{"formula": "formation of CH₃Si(CH₃)₂GeH₃ from SiH(CH₃)₃ and GeH₂ via gas-phase insertion", "xc": "PW6B95-D3(BJ)//ωB97X-D3(BJ)", "remark": "the same calculation in ωB97M-V missed its lab check on activation energies; a lower saddle may exist", "enthalpy of activation at 298 K (singlet pathway, from separated reactants) [kJ/mol]": -36.3}
{"formula": "the gas-phase ligand exchange SiHCl3 + BBr3 → SiHBrCl2 + BBr2Cl", "xc": "ωB97M-V//ωB97X-D3(BJ)", "remark": "not checked against measurements", "enthalpy of activation at 298 K (singlet pathway, from separated reactants) [kJ/mol]": 117.2}
{"formula": "homogeneous gas-phase protolytic reaction between B(CH₃)₂(OH) and H₂O producing B(CH₃)(OH)₂ and CH₄", "xc": "PW6B95-D3(BJ)//ωB97X-D3(BJ)", "remark": "the same calculation in ωB97M-V missed its lab check on activation energies", "enthalpy of activation at 298 K (singlet pathway, from separated reactants) [kJ/mol]": 121.1}
{"formula": "the gas-phase reaction MoCp2 + Si(OH)2(OSiH3)2 → MoH(OSi(OH)(OSiH3)2)Cp2", "case": "second reactant: a molecular model of a geminal silanol; surface modeled: silica", "xc": "PW6B95-D3(BJ)//ωB97X-D3(BJ)", "remark": "not checked against measurements", "enthalpy barrier at 298 K with respect to the free reactants on the triplet potential energy surface [kJ/mol]": 65.1}
{"formula": "gas-phase protolysis Co(EtCp)2 + CH3OH → Co(CH3O)(EtCp) + EtCpH", "case": "EtCpH: 1-ethylcyclopentadiene", "xc": "r²SCAN-D4//ωB97X-D3(BJ)", "remark": "the same calculation in ωB97M-V missed its lab check on activation energies; the saddle lies below the separated products", "quartet-path enthalpy barrier at 298 K measured from the separated reactants [kJ/mol]": 86.0}
{"formula": "homogeneous gas-phase protolytic reaction between WO₂ClI and HI producing WO₂I₂ and HCl", "xc": "ωB97M-V//ωB97X-D3(BJ)", "remark": "this method missed its lab check on activation energies", "enthalpy of activation at 298 K (singlet pathway, from separated reactants) [kJ/mol]": 66.4}
{"formula": "the gas-phase protolysis HfF4 + HBr → HfBrF3 + HF", "xc": "r²SCAN-D4//ωB97X-D3(BJ)", "remark": "the same calculation in ωB97M-V missed its lab check on activation energies; the saddle lies below the separated products", "enthalpy of activation at 298 K (singlet pathway, from separated reactants) [kJ/mol]": -0.3}
{"formula": "gas-phase protolysis MnCp2 + CH3C(O)OH → Mn(CH3C(O)O)Cp + CpH", "xc": "PBE0-D3(BJ)//ωB97X-D3(BJ)", "remark": "the same calculation in ωB97M-V missed its lab check on activation energies; a ground state's spin is unsure", "activation enthalpy at 298 K (from separated reactants, sextet path) [kJ/mol]": -17.4}